Calculated properties

1. thermal ALD of ScSi on Sc/Si-terminated ScSi(010) (axes c < a < b) from Sc(N(CH3)2)3, then SiCl4, then H2, doses: 10 Pa for 2 s then 100 Pa for 10 s then 100 Pa for 10 s, with 5 s purges: a mean-field microkinetic model on RPBE//rev-vdW-DF2 (worse than guessing on published processes) (remark: this model missed its lab check; the model has no silicide that is richer in Si; growth from the precursor alone may be false; the model has no sink for the precursor's carbon, so any that stays limits growth; some by-products' volatility is assumed; saturation is unsure, as dense layers rebuild the surface; self-limited growth, with solid C favoured) net Sc growth per cycle (400 °C) 0.73 atoms/nm²